Simulation summary

MoH_ads on molybdenum (110) by rev-vdW-DF2 → shortest bond from adsorbate Mo to surface Mo 2.38 Å, shortest bond from adsorbate H to surface Mo 1.96 Å, Mo-H bond length within the adsorbate 1.96 Å